Calculated properties

Ni6TiSb (space group P4/mmm) was studied in DFT (r2SCAN), where its enthalpy of formation equals -0.27 eV per atom.